bare Ru(0001), surface Ru atom (bonded to 9 Ru, and to I of the adsorbate; level with the adsorbate-free surface's top heavy atom; one of 3 alike) beside intact adsorbed EtI, coverage 0.99 per nm² by r2SCAN ΔSCF on r2SCAN+rVV10 geometries (remark: its lab check passed, but had no case like this; at best metastable, as a reacted form is lower) → Ru 3d5/2 core-level binding energy (CLBE, Fermi-level reference, aligned to one measured peak) 279.68 eV, ΔBE(Ru 3d5/2) vs. the substrate peak -0.31 eV, initial-state Ru 3d5/2 chemical shift referenced to the substrate signal -0.28 eV, ΔBE_final(Ru 3d5/2) vs. substrate peak -0.03 eV
MgO, boron incorporated on the magnesium sublattice neighboring hydrogen at an interstitial site, charge +2, atom: B with 3 O at 1.39 to 1.40 Å and 3 Mg at 2.39 to 2.42 Å, part of the defect by PBEsol ΔSCF on r2SCAN geometries (remark: such values missed their lab check, which had only other elements) → B 1s XPS chemical shift vs. B on the Mg site (q = +1) 0.30 eV
FeB-type TiSi, r2SCAN structure, axes b < c < a by PBEsol + Boltzmann transport with a constant mean free path (remark: not checked against measurements) → transverse Lorentz-force magnetoresistance Δρ/ρ (mean over three axes, B × MFP = 100 T nm) 4.0 %, transverse Lorentz-force magnetoresistance Δρ/ρ (mean over three axes, B × MFP = 1000 T nm) 120 %, longitudinal orbital magnetoresistance Δρ/ρ at Bℓ = 100 T nm, averaged over three axes 1.7 %, longitudinal orbital magnetoresistance Δρ/ρ at Bℓ = 1000 T nm, averaged over three axes 34 %
rutile SnO2 (No. 136), C_{i} migration, path: the lowest for long-range travel along one line, charge +4 by DFT-r2SCAN (remark: a rival form or path lies close; not checked against measurements) → migration barrier at a hydrostatic volumetric strain of -1.5% 0.808 eV, migration barrier at a hydrostatic volumetric strain of +1.5% 0.888 eV, diffusion barrier at -2% equibiaxial strain in the (001) plane 0.487 eV, diffusion barrier at +2% equibiaxial strain in the (001) plane 1.215 eV, minimum hopping barrier among orientations at ε = -1% under uniaxial stress σ ∥ [100] 0.880 eV, minimum hopping barrier among orientations at ε = +1% under uniaxial stress σ ∥ [100] 0.947 eV
OH-terminated amorphous SiO2 (4.1 OH nm⁻²), 3-hexyne adsorbed, 1.45 nm² cell by transition-state theory on rev-vdW-DF2//r2SCAN+rVV10 (remark: not checked against measurements; one patch of a glass that a learned potential made; the slab has a lower form) → Arrhenius activation energy of molecular desorption at 250 °C 0.71 eV, lg(k_des/s⁻¹), molecular desorption, T = 150 °C 7.9, lg(k_des/s⁻¹), molecular desorption, T = 250 °C 9.6, lg(k_des/s⁻¹), molecular desorption, T = 350 °C 10.7, lg(k_des/s⁻¹), molecular desorption, T = 450 °C 11.4
gas-phase dissociation SnMe2(NMe2) → SnMe(NMe2) + CH3 by PBE0-D3(BJ)//ωB97X-D3(BJ) (remark: not checked against measurements) → dissociation energy at 0 K 1.25 eV
bare Mo(110), H2O adsorbed on a full inhibitor layer of 3-hexyne (bound by hexyne → C6H9* + ½ H2; 3.3 per nm²), 1.54 nm² cell by optB88-vdW//r2SCAN+rVV10 (remark: r2SCAN+rVV10 missed its lab check on layers' densities and losses) → energy of molecular adsorption, with negative values meaning bound -0.41 eV
LaF3 (0001), reaction La* + 3 F* + 2 CH3COOH(g) → La vacancy + LaF(CH3COO)2(g) + 2 HF(g) at a top La atom (originally bonded to 9 F), 1.33 nm² cell by RPBE//r2SCAN+rVV10 (remark: r2SCAN+rVV10 missed its lab check on which materials etch) → overall energy of reaction per atom etched 3.07 eV